First-principles data

indium zinc oxide (amorphous, 1 In per 3 Zn), Zn atom (bonded to 3 O and 1 H; to 4 O without the defect; 1.75 Å from the defect) at an O vacancy holding one H (charge +1; as H on metal; the missing O was bonded to 4 Zn; nearest metals Zn at 1.7 Å, Zn at 2.0 Å, Zn at 2.4 Å, Zn at 2.6 Å and Zn at 3.4 Å) / LAK on r2SCAN geometries (remark: such values missed their lab check; a learned potential made the glass; includes a lasting rearrangement of the glass; the sign means little, as η is near 1) / ⁶⁷Zn quadrupole coupling constant (C_Q): -13.5 MHz
amorphous InGaZnO4 (cooled at 3 K/ps), Zn atom (bonded to 4 O; 2.99 Å from the defect) at interstitial H (charge +1; as a hydroxyl; nearest metals Zn at 2.4 Å, In at 2.6 Å, In at 2.7 Å, Zn at 2.9 Å and Zn at 3.0 Å) / r2SCAN (remark: such values missed their lab check; a learned potential made the glass) / ⁶⁷Zn quadrupole coupling constant (C_Q): -8.2 MHz / ηQ: 0.81
indium zinc oxide (amorphous, 1 In per 2 Zn), Zn atom (bonded to 4 O at 1.98 to 2.06 Å), defect-free, quenched sample 1 / LAK on r2SCAN geometries (remark: such values missed their lab check; a learned potential made the glass) / ⁶⁷Zn quadrupole coupling constant (C_Q): 18.9 MHz
amorphous multicomponent oxide with In, Ga and Zn cations in a mole ratio of 3:1:2, Zn atom (bonded to 4 O; 3.82 Å from the defect) at an O vacancy holding one H (charge +1; as H on metal; the missing O was bonded to 2 In and 2 Zn; nearest metals Zn at 1.8 Å, In at 2.1 Å, In at 2.5 Å, Zn at 2.6 Å and In at 3.1 Å) / HSE06 on r2SCAN geometries (remark: such values missed their lab check; a learned potential made the glass) / ⁶⁷Zn quadrupole coupling constant (C_Q): 19.8 MHz